Calculated properties

Q: What does HSE06-D3(BJ)//r²SCAN+rVV10 give for the reaction Hf* + 4 F* + HCOOH(g) → Hf vacancy + HfF3(HCOO)(g) + HF(g) at a top Hf atom (originally bonded to 6 F) on glassy HfOF₂ (1.39 nm² cell) (remark: r2SCAN+rVV10 missed its lab check on which materials etch; one site of one small amorphous model)?
A: The overall reaction energy per atom removed is 2.74 eV.

Task: estimate the ωB97X-D3(BJ) result for the ligand-exchange pathway from BBr(CH₃)₂ + Al(CH₃)₃ to B(CH₃)₃ + Al(CH₃)₂Br in the gas phase.
Answer: ΔS‡ (298 K, 1 bar, singlet path, vs. separated reactants) -195.2 J/(mol K) and zero-point energy correction to the activation enthalpy from separated reactants (singlet pathway) 8.2 kJ/mol

Task: estimate the B3LYP-D4/C-PCM result for the third transition state in the aqueous cleavage of the Si-N bond of SiCl(OH)2-NHSiH3 (a cluster model of nitride with leftover Cl) by F⁻ (3 further explicit waters, etchant at 1 mol/L, associative path; at this point: Si-N breaks).
Answer: internuclear distance of the scissile Si–N bond to the leaving group 2.450 Å and absolute value of the imaginary frequency 151 cm-1

Q: What does PBE0-D3(BJ)/SMD//B3LYP-D4 give for the aqueous cleavage of the Zr-O bond of Zr(OH)3-OZr(OH)3 (a cluster model of ZrO2) by F⁻ (no further explicit waters, etchant at 1 mol/L, a path on which the metal first binds the new group) (remark: this method missed its lab check; includes the metal's uptake of water; the metal may hold too few waters; with so few waters the separated reactants lie too high, so the etchant seems too reactive; forms with a further bridge, which can be much lower, were left out)?
A: The G(reactant complex) − G(separated reactants) at 25 °C is -51.2 kJ/mol, the Gibbs energy of activation Δ‡G for TS1 measured from the isolated reactants (formation of the Zr-F bond, 25 °C) is -31.7 kJ/mol, the ΔG of the intermediate vs. separated reactants (bond intact, new ligand other than H2O on the metal, 25 °C) is -93.6 kJ/mol, the G_rel(TS2) at 25 °C (Zr–O bond rupture, isolated reactants = 0) is -7.8 kJ/mol and the G_rel of the product complex (25 °C, reference: infinitely separated reactants) is -13.9 kJ/mol.